First-principles data

Within optB88-vdW, an isolated sheet of indium gallium selenide (InGaSe2) in P63mc (N = 3 layers) (remark: doubtful) is found to have an electron affinity of 4.63 eV.
Within GGA-PBE, Ga6AsP2Sb3 in P31m is found to have a volume of 25.8 Å³/atom.
The (110) surface of zinc-blende GaAs in F-43m (10.2 Å film) was studied in GGA-PBE, where its surface energy equals 0.57 J/m2. In experiments on the (110) surface of GaAs (F-43m), the surface energy is 0.76 J/m² ((110) face, fracture surface energy).
A neutral As-site vacancy (site 1 of 4) in Ga2Al3As4Sb in Cm (30-atom supercell) was studied in GGA-PBE, where its mean outward shift of the defect site's first shell of neighbours equals -0.299 Å and its largest shift of a host atom equals 0.380 Å.
Sc3InN4 in Pm-3m was studied in LAK, where its elastic Debye temperature equals 742.1 K.
Within GGA-PBEsol, hafnium vanadium oxide (HfVO4) in Cmmm is found to have a net magnetic moment of 0.17 μB/atom.
A (111)-oriented film of Zr-Ir compound ZrIr3 (about 9 Å thick, with cadmium in place of the outermost iridium) was studied in GGA-PBE, where its mean distance to the nearest neighbour equals 2.687 Å, its height between the outermost atoms equals 8.259 Å and its distance from a replaced site to the nearest atom of the rest of the film equals 2.997 Å.
InAlB2Sb4 in Cm was studied in PBE+D3(BJ), where its density of states within about 0.2 eV of the Fermi level equals 0.121 states/eV per atom.
S on the Te site (next to 3 Pt) in platinum palladium telluride (PtPdTe4) in P-3m1 (1 out of 16) was studied in GGA-PBEsol, where its density of states within about 0.4 eV of the Fermi level equals 0.435 states/eV per atom.
A (100) slab of ZrCuSiP in P4/nmm (d_slab = 3.6 Å) was studied in WC, where its density of states within about 0.2 eV of the Fermi level equals 0.402 states/eV per atom.
Within PBE+D3(BJ), Bi2Sb2S3TeSe2 in Pm is found to have a mean electron effective mass of 0.21 m_e.
Within PBE+D3(BJ), BiSbSeTe2 in C2/m is found to have a volume of 30.7 Å³/atom.
Within GGA-PBE, a (100) slab of monoclinic InGaO3 (d_slab = 6.3 Å) is found to have an ionization energy of 6.75 eV.
A neutral In vacancy (next to 1 As and 3 P) in In2AlP2As in P3m1 (24-atom cell, from the pure elements) was studied in PET-OMat-S (machine-learned potential), where its formation energy equals 3.56 eV.
An isolated sheet of vanadium trichloride was studied in GGA-PBEsol, where its mean distance to the nearest neighbour equals 2.349 Å, its height between the outermost atoms equals 2.694 Å, its lattice constant a equals 6.101 Å and its mean distance from V to its 6 nearest neighbours equals 2.349 Å.
Within revPBE, a neutral N-site vacancy (next to 4 Al and 2 Sc) in scandium indium aluminum nitride (Sc4InAl3N8) in C2/m (48-atom supercell) is found to have a calculated widest gap near the Fermi level of 0.617 eV and a calculated gap between filled and empty levels of 0.000 eV.
An isolated sheet of cadmium dichloride in R-3m (N = 3 layers) was studied in r2SCAN+D3(BJ), where its ionization energy equals 8.34 eV.
A (11-20) slab of Au-Ag-In compound Au3AgIn in P3m1 (d_slab = 9.2 Å) was studied in GGA-PBE, where its work function equals 4.61 eV.
Within GGA-PBEsol, Fe on the Ir site in iridium cobalt silicide (IrCoSi4) in R-3m (1 out of 4) is found to have a lattice constant a of 3.839 Å, a lattice constant c of 19.05 Å, a mean distance from the doped site to its 8 nearest neighbours of 2.310 Å and a change in volume per atom of -2.489 %.
Within GGA-PBEsol, a sheet of W3Se5S (remark: doubtful) is found to have an electron affinity of 3.66 eV.
Within B3LYP, the (11-20) surface of In3P2As in P3m1 (8.5 Å film) is found to have an electron affinity of 3.58 eV.
A neutral Sr-site vacancy in strontium titanium tin oxide (Sr2TiSnO6) in I4/m (30-atom supercell) was studied in GGA-PBEsol, where its mean outward shift of the defect site's first shell of neighbours equals 0.062 Å and its largest shift of a host atom equals 0.324 Å.
A sheet of Bi2Te3-type In2Te3 in R-3m (3 layers) was studied in PBE+D3(BJ), where its cleavage energy equals 0.55 J/m2.
NiPd3 in Pm-3m was studied in GGA-PBE, where its net magnetic moment equals 0.35 μB/atom.